NbTaVW [Pmmm]
functional: r2SCAN
mean Bader atomic volume of tantalum: 17.1 Å^3
mean Bader atomic volume of niobium: 15.9 Å^3
mean Bader atomic volume of vanadium: 12.7 Å^3
mean Bader atomic volume of tungsten: 20.5 Å^3

KSe₆Th₂ [Immm]
functional: r²SCAN+rVV10
mean Bader atomic volume of potassium: 21.2 Å^3
mean Bader atomic volume of thorium: 21.0 Å^3
mean Bader atomic volume of selenium: 31.6 Å^3

AlF₅Mg [Immm]
functional: r2SCAN
mean Bader atomic volume of magnesium: 5.0 Å^3
mean Bader atomic volume of aluminum: 2.9 Å^3
mean Bader atomic volume of fluorine: 14.2 Å^3

N₂OTaY [P1]
functional: r2SCAN
mean Bader atomic volume of yttrium: 12.6 Å^3
mean Bader atomic volume of tantalum: 9.6 Å^3
mean Bader atomic volume of oxygen: 12.5 Å^3
mean Bader atomic volume of nitrogen: 13.6 Å^3

As₄Ba₇O [C2/m]
functional: r²SCAN+rVV10
mean Bader atomic volume of barium: 30.9 Å^3
mean Bader atomic volume of arsenic: 48.6 Å^3
mean Bader atomic volume of oxygen: 22.6 Å^3

ScAu8Zn2 [C2/m]
functional: r2SCAN
mean Bader atomic volume of scandium: 10.1 Å^3
mean Bader atomic volume of gold: 19.3 Å^3
mean Bader atomic volume of zinc: 11.4 Å^3

B₂BaO₆Zn₂ [P1̄]
functional: r2SCAN
mean Bader atomic volume of barium: 24.6 Å^3
mean Bader atomic volume of zinc: 11.3 Å^3
mean Bader atomic volume of boron: 1.6 Å^3
mean Bader atomic volume of oxygen: 16.2 Å^3

B8P4Br6 [P-1]
functional: r²SCAN+rVV10
mean Bader atomic volume of boron: 8.1 Å^3
mean Bader atomic volume of phosphorus: 27.3 Å^3
mean Bader atomic volume of bromine: 40.6 Å^3

BeF₅K₃ [I4/mcm]
functional: r2SCAN
mean Bader atomic volume of potassium: 18.3 Å^3
mean Bader atomic volume of beryllium: 1.3 Å^3
mean Bader atomic volume of fluorine: 15.7 Å^3

CeRbTe₃Zn [Cmcm]
functional: r²SCAN+rVV10
mean Bader atomic volume of rubidium: 29.4 Å^3
mean Bader atomic volume of cerium: 22.3 Å^3
mean Bader atomic volume of zinc: 17.0 Å^3
mean Bader atomic volume of tellurium: 48.4 Å^3

C₃Sc₄Sn₃Ta₂ [C2/c]
functional: r2SCAN
mean Bader atomic volume of scandium: 10.6 Å^3
mean Bader atomic volume of tantalum: 15.2 Å^3
mean Bader atomic volume of tin: 28.8 Å^3
mean Bader atomic volume of carbon: 15.1 Å^3

AlIn₃Sb₄ [P4̄3m]
functional: r²SCAN+rVV10
mean Bader atomic volume of indium: 27.2 Å^3
mean Bader atomic volume of aluminum: 10.9 Å^3
mean Bader atomic volume of antimony: 43.3 Å^3

AgI₅Rb₆ [C2/m]
functional: r²SCAN+rVV10
mean Bader atomic volume of rubidium: 31.3 Å^3
mean Bader atomic volume of silver: 59.7 Å^3
mean Bader atomic volume of iodine: 64.7 Å^3

C₈H₁₀O₄ [P1̄]
functional: r²SCAN+rVV10
mean Bader atomic volume of carbon: 8.9 Å^3
mean Bader atomic volume of hydrogen: 6.0 Å^3
mean Bader atomic volume of oxygen: 15.5 Å^3

BeLa₃S₇Ti [P6₃]
functional: r2SCAN
mean Bader atomic volume of lanthanum: 21.1 Å^3
mean Bader atomic volume of beryllium: 2.0 Å^3
mean Bader atomic volume of titanium: 9.4 Å^3
mean Bader atomic volume of sulfur: 27.8 Å^3

Ca₃Li₄Mn₂N₆ [C2/m]
functional: r2SCAN
mean Bader atomic volume of lithium: 3.0 Å^3
mean Bader atomic volume of calcium: 12.5 Å^3
mean Bader atomic volume of manganese: 9.0 Å^3
mean Bader atomic volume of nitrogen: 17.2 Å^3